Compound & Case & Theory & Remark & Bader charge of the reacting Cu atom at the transition state [e] & Bader charge of the reacting Ti atom at the transition state [e] & Bader charge of the reacting N atom at the transition state [e] \\
\hline
bare Cu(111) & reaction Ti(NMe2)3* → Ti(NMe2)2* + NMe2* (further dissociation; following Ti(NMe2)4 → Ti(NMe2)3* + NMe2*; the grafted Ti is bonded to three Cu of the surface), 0.88 nm² cell & r2SCAN+rVV10 & a structure isn't fully relaxed; the saddle may be that of another motion & 0.15 & 1.76 & -1.10 \\